formula & symmetry & theory & result \\
\hline
Rb₂ThMo₃O₁₂ & C2/c & r²SCAN & m*h,∥c 3.6 mₑ; m*h,b 24 mₑ \\
LaMg3As3 & Pnma & r²SCAN & hole effective mass along a 0.24 mₑ; m*h,∥c 1.1 mₑ; m*h,b 2.6 mₑ \\